DFT results

Within r2SCAN with broken-symmetry determinants, the neutral OV center in 3C-SiC with Sn at the cap site under (+0.4, −0.6, 0)% strain is found to have a singlet–triplet splitting E(singlet) − E(triplet) of 0.17 eV.
Within r2SCAN+rVV10, ThAlSiN (space group P4/nmm) is found to have a magnetization M of 0.00 μB/atom.
Within RPBE, the (001) surface plane of Mo2ReSi6 (space group I4/mmm) is found to have an O adsorption energy (RPBE) of -0.62 eV.
Within r²SCAN, Pb8Zn3F22 (space group Pc) is found to have a ΔEf of -2.57 eV/atom.
CaNiSiH (space group P4/nmm) was studied in r2SCAN+rVV10, where its mean atomic volume equals 14.7 Å³ per atom.
Within PET-MAD, by classical dynamics, K2ThH6 (space group P-62m) (element: H, temperature: 600, vacancies: 2) (remark: an upper limit) is found to have a log10 H self-diffusivity (or upper limit) in MD simulations with a universal machine-learned force field at T = 600 K and 2% H-site vacancy concentration of -6.79 cm²/s and a log₁₀ of the MD-simulated 600 K H ionic conductivity σ (H vacancy fraction 2%, universal MLIP, may be an upper limit) of -1.74 S/cm.
N on O's site in Na2Pt2O3 (space group P41212) was studied in r²SCAN, where its room-temperature spectral width of the acceptor emission equals 0.38 eV and its defect Huang-Rhys factor S equals 5.8.
Al4As3Sb (1 µm, 1e15 cm⁻³ doping) was studied in band-to-band tunnelling in the simulated diode, from HSE06-matched PBE bands (remark: an upper limit), where its log₁₀ tunnelling current density at breakdown equals -20 A/cm².
YAgSe2 (space group Pnma) was studied in r2SCAN+rVV10, where its magnetization M equals 0.00 μB/atom.
Within r2SCAN+rVV10, the (0001) surface of CdI2-type GeI2 (space group P-3m1) is found to have an ionization potential (semilocal DFT) of 5.67 eV and a χ (semilocal DFT) of 3.56 eV.
ScSBr (space group Pmmn) was studied in rev-vdW-DF2, where its mean atomic volume equals 25.2 Å³ per atom.
TmRh3B2 (space group P6/mmm) was studied in r²SCAN, where its ΔEf equals -0.79 eV/atom.